[rev-vdW-DF2//r²SCAN+rVV10] bare Mo(110) slab, reaction Mo(PhEt)2 → C16H19Mo* + H* (by C-H scission; Mo(PhEt)2 = bis(ethylbenzene)molybdenum) at a full inhibitor layer of trimethoxy(propyl)silane (bound by Si(nPr)(OMe)3 → SiC5H13O2* + CH2O* + ½ H2; 2.0 per nm²), 1.54 nm² surface unit cell (remark: not checked against measurements; an unconfirmed saddle): transition-state energy (relative to the separated reactants) = 0.70 eV, activation barrier (from the adsorbed state) = 1.45 eV, shift of the transition-state energy by the inhibitor (inhibited less uninhibited surface, each at its best site) = 3.79 eV
[PBEsol on r²SCAN+rVV10 geometries] unsupported 6-cation-layer ZrO₂ (001) slab cleaved from the tetragonal P42/nmc phase, 1 O replaced with 1 NH per face per 26 Å² surface unit cell, indices based on a 3.6 × 3.6 × 5.2 Å unit cell (remark: not checked against measurements; sensitive to the arrangement of H): magnitude of the difference between its faces' vacuum levels = 0.00 eV
[DFT-HSE06] near-interface Si dangling bond backed by three C, SiO₂ on the polar faces of 4H-SiC, model 3, 0.6 Å into the 4H-SiC from interface 1, the Si face, (0001), of 4H-SiC against SiO2, total charge 0, reaction: Si-H → bare Si + H in a nearby bond (remark: one path at one site in one model; the bonds that change differ from those named; this method missed its lab check): forward barrier = 4.28 eV, reverse barrier = 0.31 eV, reaction energy (final less initial state) = 3.97 eV
[HSE06 on r²SCAN geometries] InGaZnO₄ in a low-density amorphous state at 4.75 g/cm³, Zn atom (neighbours O at 1.83, 1.88 and 1.88 Å; nearest metal Zn at 2.95 Å; 2.43 Å from the defect) at an O vacancy (charge +2; the missing O was bonded to 2 In and 1 Zn; nearest metals Zn at 2.4 Å, Zn at 2.8 Å, In at 2.9 Å, Ga at 3.9 Å and Zn at 4.0 Å) (remark: such values missed their lab check; a learned potential made the glass; includes a lasting rearrangement of the glass): quadrupole coupling C_Q of ⁶⁷Zn = 55.3 MHz, field-gradient asymmetry η = 0.36
[DFT-HSE06] Cu atom occupying the B lattice site of a freestanding h-BN single layer (remark: depends on the cell's size; a lower bound, as the guest's own compounds aren't counted; not checked against measurements): formation energy when neutral (B-rich, with Cu from fcc Cu) = 7.79 eV, formation energy when neutral (N-rich, with Cu from fcc Cu) = 5.12 eV
[DFT-r2SCAN] amorphous In-Ga-Zn oxide (In:Ga:Zn = 2:1:2), O atom (bonded to 2 In, 1 Ga and 1 Zn; 3.74 Å from the defect) at an O vacancy holding two H (charge 0; as two H on metals; the missing O was bonded to 3 In and 1 Ga; nearest metals Ga at 1.9 Å, In at 2.3 Å, In at 2.6 Å, In at 2.6 Å and Ga at 3.3 Å) (remark: such values missed their lab check; a learned potential made the glass): quadrupole coupling C_Q of ¹⁷O = 2.57 MHz, field-gradient asymmetry η = 0.40
[HSE06 on r²SCAN geometries] amorphous In-Ga oxide (In:Ga = 1:5), interstitial H (charge 0; as H on metal; nearest metals Ga at 2.1 Å, Ga at 2.2 Å, Ga at 2.9 Å, Ga at 2.9 Å and In at 3.1 Å) (remark: not checked against measurements; a learned potential made the glass; the structure isn't a minimum in HSE06; this form is never the stable one in HSE06): standard deviation of the whole ESR pattern from In, Ga and H hyperfine splittings = 21.0 mT, standard deviation of the whole ESR pattern from In, Ga and H hyperfine splittings (without the nucleus that adds most) = 6.9 mT, participation ratio of the spin (as a share of a cell of about 180 atoms) = 0.019
[LAK ΔSCF on r²SCAN geometries] amorphous ternary oxide containing indium and gallium in a mole ratio of 3 to 1, O atom (of those within 4 Å) whose 1s level changes most at interstitial H (charge -1) (remark: not checked against measurements; a learned potential made the glass; without the cell's charged background, about 0.2 eV higher per unit of positive charge; some sites aren't minima in HSE06; some sites include a lasting rearrangement of the glass; most sites probably have a lower form): core-level O 1s binding-energy shift (relative to its element's mean in the defect-free film, mean over 16 sites) = -0.40 eV, core-level O 1s binding-energy shift (relative to its element's mean in the defect-free film, lowest of 16 sites) = -1.03 eV, core-level O 1s binding-energy shift (relative to its element's mean in the defect-free film, highest of 16 sites) = 0.32 eV, core-level O 1s binding-energy shift (relative to its element's mean in the defect-free film, mean over the 5 sites where it's bonded to 2 In and 1 Ga) = -0.34 eV, core-level O 1s binding-energy shift (relative to its element's mean in the defect-free film, mean over the 3 sites where it's bonded to 3 In) = -0.84 eV, core-level O 1s binding-energy shift (relative to its element's mean in the defect-free film, mean over the 4 sites where it's bonded to 4 In) = -0.57 eV
[RPBE-D3//r²SCAN+rVV10] pyrrole adsorbed on diamond(100)-(2×1), with one H on each dimer atom, molecular adsorption, coverage 0.99 nm⁻² (remark: not checked against measurements): adsorption energy (negative if bound) = -0.33 eV
[scalar-relativistic r²SCAN] isolated neutral H–F diatomic system, lowest electronic state found, unrestricted calculation: expectation value of S² (0.25 Å apart) = 0.00, expectation value of S² (0.3 Å apart) = 0.00, expectation value of S² (0.35 Å apart) = 0.00, expectation value of S² (0.4 Å apart) = 0.00, expectation value of S² (0.45 Å apart) = 0.00, expectation value of S² (0.5 Å apart) = 0.00
[BEEF-vdW on rev-vdW-DF2 geometries] clean TiN(100) surface, ordered monolayer of the alkyne C6H10 (R-C≡CH → RCC* + ½ H2, R = butyl), coverage 3.74 molecules nm⁻², 1 per surface cell (remark: this kind of calculation missed its lab check; such changes were mostly too negative): change in work function on coating = 0.60 eV
[HSE06 on r²SCAN geometries] amorphous ternary oxide containing gallium and zinc in a mole ratio of 5 to 1, H atom (no metal; nearest O at 2.62 and 2.70 Å; H at 0.746 Å) at an O vacancy holding two H (charge +1; as H2; the missing O was bonded to 3 Ga; nearest metals Ga at 1.7 Å, Ga at 2.6 Å, Ga at 2.8 Å, Ga at 2.9 Å and Ga at 3.4 Å) (remark: not checked against measurements; a learned potential made the glass; this form is never the stable one in HSE06): isotropic ¹H hyperfine coupling = 10.2 MHz, principal ¹H hyperfine value (smallest in size) = 8.3 MHz, principal ¹H hyperfine value (middle in size) = 8.9 MHz, principal ¹H hyperfine value (largest in size) = 13.4 MHz